Task: estimate the DFT-HSE06 result for Nb<sub>2</sub>PtAl<sub>3</sub> [Cmmm] (under biaxial strain of -1% in the (001) plane).
Answer: volume 15.6 Å³ per atom